DFT results

Within HISS, a Si dangling bond (backed by two Si and one O) with added CH3 near the interface of HfO2/SiO2 on Si(001) (0.6 Å into the Si from interface 1, the upper (001) face of Si against SiO2) (remark: one site in one model; the site was built around H, so may be tight; a lower structure may be missing; not checked against measurements) is found to have a free-radical CH3 binding energy (positive for binding), total charge 0 unchanged of 2.80 eV, a binding energy (positive if bound) relative to a free CH3 radical (Fermi level at the VBM of Si) of 2.30 eV, a binding energy (positive if bound) relative to a free CH3 radical (Fermi level at mid-gap of Si) of 2.80 eV and a binding energy (positive if bound) relative to a free CH3 radical (Fermi level at the CBM of Si) of 2.80 eV.
Within DFT (r2SCAN), an O dangling bond (backed by one Si) with added CH3 near the interface of SiO2 on Si(001) (4.0 Å into the amorphous SiO2 from interface 1) (remark: one site in one model; the site was built around H, so may be tight; a lower structure may be missing; not checked against measurements) is found to have a binding energy (positive if bound) relative to a free CH3 radical (Fermi level at the VBM of Si) of 2.73 eV, a binding energy (positive if bound) relative to a free CH3 radical (Fermi level at mid-gap of Si) of 2.35 eV and a binding energy (positive if bound) relative to a free CH3 radical (Fermi level at the CBM of Si) of 1.97 eV.